Computed values

formula & symmetry & system & functional & remark & result \\
\hline
YCoC2 & Amm2 & - & optB88-vdW & - & D(E) averaged from about 0.2 eV below to about 0.2 eV above EF 0.394 states/eV per atom; mean magnitude of the group velocity on the Fermi surface 2.285 10⁵ m/s \\
V₄Rh & #12 & - & DFT-LDA & - & D(E) averaged from about 0.2 eV below to about 0.2 eV above EF 0.860 states/eV per atom \\
Sr₂CaInN & #123 & - & r2SCAN meta-GGA & - & D(E) averaged from about 0.2 eV below to about 0.2 eV above EF 0.831 states/eV per atom; direction-averaged Drude plasma frequency 3.023 eV; in-plane Drude plasma frequency 2.852 eV; ωp ∥ c 3.338 eV; orientationally averaged ρλ figure of merit 19.67 10⁻¹⁶ Ω m²; ρλ perpendicular to the c-axis 21.33 10⁻¹⁶ Ω m² \\
Hf₂WGa₃ & #166 & - & DFT-LDA & - & D(E) averaged from about 0.2 eV below to about 0.2 eV above EF 0.541 states/eV per atom \\
AgAl₇ & #123 & - & DFT (PBEsol) & doubtful & D(E) averaged from about 0.2 eV below to about 0.2 eV above EF 0.379 states/eV per atom \\
Ta2NbTi3C3 & P3m1 & on the lattice of Ta2NbMo3C3 & WC & - & D(E) averaged from about 0.2 eV below to about 0.2 eV above EF 0.992 states/eV per atom \\
Ta₂B & #160 & keeping the Zr₂B lattice & rev-vdW-DF2 & - & D(E) averaged from about 0.2 eV below to about 0.2 eV above EF 0.901 states/eV per atom \\
IrPdCuGa & #216 & at a pressure of 5 GPa & HSE06 hybrid DFT & - & D(E) averaged from about 0.2 eV below to about 0.2 eV above EF 0.252 states/eV per atom; mean magnitude of the group velocity on the Fermi surface 7.597 10⁵ m/s \\
Ti₂V₃Cr & #166 & - & DFT (PBEsol) & - & D(E) averaged from about 0.2 eV below to about 0.2 eV above EF 1.633 states/eV per atom; Voigt–Reuss–Hill shear modulus 37.10 GPa; aggregate Young's modulus Y (VRH) 103.8 GPa; elastic stiffness coefficient c11 225.3 GPa; elastic stiffness coefficient c12 142.0 GPa; elastic stiffness coefficient c13 143.2 GPa \\
Sc₂ZrMg & #25 & - & OFR2 & - & D(E) averaged from about 0.2 eV below to about 0.2 eV above EF 1.413 states/eV per atom; mean magnitude of the group velocity on the Fermi surface 1.913 10⁵ m/s \\
SnSe & #166 & keeping the GeSe lattice & DFT-LDA & - & D(E) averaged from about 0.2 eV below to about 0.2 eV above EF 0.292 states/eV per atom; mean magnitude of the group velocity on the Fermi surface 6.843 10⁵ m/s \\
B2 NiMn & Pm-3m & - & r²SCAN+SOC & - & D(E) averaged from about 0.2 eV below to about 0.2 eV above EF 0.481 states/eV per atom; max. atomic spin moment ms 3.834 μ_B; magnitude of the largest atomic orbital magnetic moment 0.046 μ_B \\
TiZrGe & #46 & keeping the TiNbGe lattice & r2SCAN meta-GGA & - & D(E) averaged from about 0.2 eV below to about 0.2 eV above EF 0.469 states/eV per atom; direction-averaged Drude plasma frequency 3.449 eV; orientationally averaged ρλ figure of merit 19.06 10⁻¹⁶ Ω m² \\
Ru2Ni & I4/mmm & on the lattice of Ru2Pt & WC & - & D(E) averaged from about 0.2 eV below to about 0.2 eV above EF 1.303 states/eV per atom; mean magnitude of the group velocity on the Fermi surface 3.608 10⁵ m/s \\
CaScAu₂Ga₂ & #164 & - & r2SCAN meta-GGA & - & D(E) averaged from about 0.2 eV below to about 0.2 eV above EF 0.372 states/eV per atom \\
SrCa₂Cu & #99 & keeping the SrCa₂Au lattice & DFT (PBEsol) & - & D(E) averaged from about 0.2 eV below to about 0.2 eV above EF 0.951 states/eV per atom; mean magnitude of the group velocity on the Fermi surface 3.243 10⁵ m/s; direction-averaged Drude plasma frequency 3.432 eV; in-plane Drude plasma frequency 3.301 eV; ωp ∥ c 3.679 eV; orientationally averaged ρλ figure of merit 19.45 10⁻¹⁶ Ω m² \\
PtAg₃ & #221 & uniaxial strain ε = +3% along [111] & HSEsol & - & D(E) averaged from about 0.2 eV below to about 0.2 eV above EF 0.245 states/eV per atom; strain energy Es 6.586 meV per atom; σ (uniaxial, tension positive) 4.691 GPa \\
AuAg₂Sn & #119 & - & mBEEF & - & D(E) averaged from about 0.2 eV below to about 0.2 eV above EF 0.210 states/eV per atom; mean magnitude of the group velocity on the Fermi surface 10.62 10⁵ m/s \\
Y₂N & #141 & - & OFR2 & - & D(E) averaged from about 0.2 eV below to about 0.2 eV above EF 0.988 states/eV per atom \\
Ti₃RuRh₂ & #123 & - & DFT-LDA & - & D(E) averaged from about 0.2 eV below to about 0.2 eV above EF 1.010 states/eV per atom \\
Ta₂Au & #140 & keeping the Zr₂Au lattice & r²SCAN+SOC & - & D(E) averaged from about 0.2 eV below to about 0.2 eV above EF 0.979 states/eV per atom \\
Y₄In₃GaSe₂ & #6 & uniaxial strain ε = +2.4% along [010] & MS-B86bl & - & D(E) averaged from about 0.2 eV below to about 0.2 eV above EF 0.231 states/eV per atom; strain energy Es 3.635 meV per atom; σ (uniaxial, tension positive) 2.074 GPa \\
C11b Cr₂Al & - & (110) biaxial strain, ε = -1.6% & HISS & - & D(E) averaged from about 0.2 eV below to about 0.2 eV above EF 0.387 states/eV per atom; mean magnitude of the group velocity on the Fermi surface 5.545 10⁵ m/s; strain energy Es 9.121 meV per atom; average in-plane stress (tensile positive) -7.693 GPa \\
HfTiGe₄ & #38 & (001) biaxial strain, ε = +2.4% & r2SCAN meta-GGA & - & D(E) averaged from about 0.2 eV below to about 0.2 eV above EF 0.319 states/eV per atom; strain energy Es 14.39 meV per atom; average in-plane stress (tensile positive) 5.399 GPa \\
YHfNb₂Ge₂ & #99 & - & optB86b-vdW & - & D(E) averaged from about 0.2 eV below to about 0.2 eV above EF 0.722 states/eV per atom \\
Ba2Zn4AlGaSn2 & Amm2 & - & AM05 & doubtful & D(E) averaged from about 0.2 eV below to about 0.2 eV above EF 0.381 states/eV per atom \\
IrAgSn₄ & #123 & - & SCAN & - & D(E) averaged from about 0.2 eV below to about 0.2 eV above EF 0.355 states/eV per atom \\
ZrSi₂ & #63 & (001) biaxial strain, ε = -1% & r2SCAN meta-GGA & - & D(E) averaged from about 0.2 eV below to about 0.2 eV above EF 0.211 states/eV per atom; strain energy Es 2.666 meV per atom; average in-plane stress (tensile positive) -2.613 GPa \\
In3N2 & R-3m & - & r²SCAN+D3(BJ) & - & D(E) averaged from about 0.2 eV below to about 0.2 eV above EF 0.121 states/eV per atom \\
VSb2 & I4/mcm & - & HSEsol & - & D(E) averaged from about 0.2 eV below to about 0.2 eV above EF 0.445 states/eV per atom \\
TiMoCo₆ & #123 & keeping the TiMoRu₆ lattice & BLYP & doubtful & D(E) averaged from about 0.2 eV below to about 0.2 eV above EF 1.082 states/eV per atom; spin polarization ratio near the Fermi energy -84.17 %; max. atomic spin moment ms 0.969 μ_B \\
Mg₃La & #194 & - & SCAN+rVV10 & - & D(E) averaged from about 0.2 eV below to about 0.2 eV above EF 0.908 states/eV per atom \\